{"formula": "strained Si (ε = −0.6%) doped to N_Ga = 2 × 10¹³ cm⁻³", "xc": "VASP (PBEsol)", "binding energy [meV]": 42.5, "rms radius [nm]": 2.60}